Computed values

clean monoclinic HfO₂(1̄11) slab, surface Hf atom (bonded to 6 O, and to S of the adsorbate; 1.1 Å below the adsorbate-free surface's top heavy atom) beside intact adsorbed MeSH, adsorbed at an areal density of 0.76/nm² by HSE06 ΔSCF on r2SCAN+rVV10 geometries (remark: its lab check passed, but had no case like this; at best metastable, as a reacted form is lower; less sure for a transition metal in a compound) -> core-level Hf 4f7/2 binding-energy shift (relative to the substrate's own line) 0.18 eV